Simulation summary

crystal	symmetry	case	theory	result
PbMn2N3	Cmcm	-	PET-OMat-S (machine-learned potential)	lowest optical phonon at the zone centre (negative if imaginary) -69.21 cm⁻¹
WMnFeGa	F-43m	-	DFT-r2SCAN	lowest optical phonon at the zone centre (negative if imaginary) 169.8 cm⁻¹
Ta2Re	I4/mmm	-	HSE12	lowest optical phonon at the zone centre (negative if imaginary) 165.0 cm⁻¹
In3BAl2Sb6	Pmm2	-	PET-MAD-S 1.6 (machine-learned potential)	lowest optical phonon at the zone centre (negative if imaginary) 35.13 cm⁻¹
UBi2O6	P-3m1	+3% (0001) biaxial strain, out-of-plane dimension fixed	DFT-r2SCAN	lowest optical phonon at the zone centre (negative if imaginary) 46.65 cm⁻¹; mean electronic relative permittivity 7.086; long-wavelength refractive index (mean over directions) 2.662; birefringence (extraordinary less ordinary index) -0.093
HgSnBi2	Fm-3m	-	MACE-MPA-0 (machine-learned potential)	lowest optical phonon at the zone centre (negative if imaginary) 47.06 cm⁻¹
CdHg3Se3Te	Amm2	-	DFT-PBEsol	lowest optical phonon at the zone centre (negative if imaginary) 15.80 cm⁻¹
Y4Hf3	I4/mmm	-	PET-OMat-S (machine-learned potential)	lowest optical phonon at the zone centre (negative if imaginary) 30.02 cm⁻¹